Calculated properties

| Compound | System | Theory | Remark | Result |
|---|---|---|---|---|
| V_N near the interface of coherently strained Al0.5Ga0.5N on GaN(0001) | d = 3.6 Å from interface 2 into GaN, (000-1) N-face of GaN abutting Al0.5Ga0.5N, NN: 4 Ga | DFT-HSE06 | one site in one model | total spin magnetisation in charge state +3 0.00 μB; shortest distance between Ga atoms on opposite sides of the vacancy, charge state +3 3.87 Å |
| one F atom on a free-standing graphene sheet bearing a Stone–Wales defect | at the maximum of the minimum-energy path through the sheet | rev-vdW-DF2 on r2SCAN+rVV10 geometries | bonds of the sheet break open | total magnetization 0.96 μB |
| V_O with NH added, near the amorphous La2O3/amorphous SiO2 interface | distance from interface 1 into the amorphous La2O3: 0.5 Å | DFT-HSE06 | one site in one model | total spin magnetisation in charge state +1 1 μB; peak single-atom spin from Hirshfeld population analysis, on O, in the +1 charge state 0.47 μB |
| As-on-Al substitution close to the Al2O3/In0.5Ga0.5As(001) interface, In0.5Ga0.5As cation-terminated | 3.2 Å into the amorphous Al2O3 from interface 1, the upper cation-terminated (001) face of In0.5Ga0.5As against Al2O3, at a site bonded to 4 O | DFT-HSE06 | one site in one model | total spin magnetisation in charge state +2 0.00 μB; shortest bond length of the As atom, to O, charge state +2 1.713 Å; IAO partial charge on As (charge state +2) 2.04 e |
| V_N defect in the vicinity of the interface between hBN and the WSe2 monolayer | 1.9 Å into the h-BN from interface 1, at a site bonded to 3 B | HSE06+D3(BJ) | one site in one model | total spin magnetisation in charge state -1 0.00 μB; shortest distance between B atoms on opposite sides of the vacancy, charge state -1 2.06 Å; peak single-atom spin from Hirshfeld population analysis, on B, in the -1 charge state -0.10 μB |
| O vacancy with added 2 F near the interface of SiO2 on Si(001) (model 3) | 0.3 Å deep in Si, measured from interface 1 | DFT-HSE06 | one site in one model | total spin magnetisation in charge state 0 0.00 μB |
| V_Ga near the Si3N4/Al0.25Ga0.75N interface on the polar faces of Al0.25Ga0.75N | interface 1, metal-polar (0001) surface of Al0.25Ga0.75N adjoining Si3N4: site 0.7 Å within Al0.25Ga0.75N, bonded to 4 N | DFT-HSE06 | one site in one model | total spin magnetisation in charge state +4 1 μB; shortest distance between N atoms on opposite sides of the vacancy, charge state +4 1.28 Å; peak single-atom spin from Hirshfeld population analysis, on N, in the +4 charge state 0.75 μB |
| one Kr atom on free-standing monolayer 1H-MoS2 with a hole of one ring (three Mo and three S columns) | in its physisorption well | rev-vdW-DF2 on r2SCAN+rVV10 geometries | - | total magnetization 0.00 μB |
| N on O's site near the interface of SiO2 on the polar faces of Al0.25Ga0.75N | 2.2 Å into the amorphous SiO2 from interface 1, the metal face, (0001), of Al0.25Ga0.75N against SiO2, at a site bonded to 2 Si | DFT-HSE06 | one site in one model | total spin magnetisation in charge state +1 0.00 μB; shortest bond length of the N atom, to O, charge state +1 1.409 Å; IAO partial charge on N (charge state +1) -0.66 e |
| substitutional Pb on the Sn site in freestanding 1T-SnSe2 monolayer | - | DFT-HSE06 | such sites, shapes and spins missed their lab check | total spin moment, charge state -2 0.0 μB; nearest-neighbour Pb–Se distance in charge state -2 2.97 Å; Bader (QTAIM) charge of the Pb atom, q = -2 0.96 e |
| one Cl atom on free-standing monolayer h-BN with a Stone-Wales defect | the relaxed defect's two sides differ, and one is called the upper, at the transition state for passing through | rev-vdW-DF2 on r2SCAN+rVV10 geometries | bonds of the sheet break open; new bonds form within the sheet; the guest pulls one of the sheet's atoms from its place; the atom heals the defect | total magnetization 1 μB |
| one N guest atom on free-standing monolayer 1H-MoS2 in which one S of the top face is swapped for O | at the maximum of the minimum-energy path through the sheet | RPBE-D3(0) on r2SCAN+rVV10 geometries | - | total magnetization 1 μB |
| O vacancy with 2 added F atoms near the amorphous HfO2/amorphous SiO2 interface | distance from interface 1 into the amorphous HfO2: 2.7 Å | DFT-HSE06 | one site in one model | total spin magnetisation in charge state +2 0.00 μB |
| near-interface C_O plus H in an a-HfO2/a-InGaZnO4 stack | distance from interface 2 into the amorphous InGaZnO4: 1.0 Å | DFT-HSE06 | one site in one model | total spin magnetisation in charge state +2 1 μB; peak single-atom spin from Hirshfeld population analysis, on C, in the +2 charge state 0.46 μB |
| Cl adatom on free-standing monolayer GaTe | - | DFT-HSE06 | such sites, shapes and spins missed their lab check | total spin moment, charge state +1 0.0 μB; nearest-neighbour Cl–Ga distance in charge state +1 2.18 Å; elevation of the chlorine atom above the sheet's outer plane of atoms with charge +1 2.80 Å; Bader (QTAIM) charge of the Cl atom, q = +1 -0.60 e; total spin moment, charge state 0 1 μB; nearest-neighbour Cl–Ga distance in charge state 0 2.20 Å |
| near-interface W_Ga plus H in an a-Al2O3/a-InGa3Zn2O8 stack | distance from interface 1 into the amorphous InGa3Zn2O8: 6.4 Å | DFT-HSE06 | one site in one model | total spin magnetisation in charge state +3 1 μB; peak single-atom spin from Hirshfeld population analysis, on W, in the +3 charge state 0.78 μB |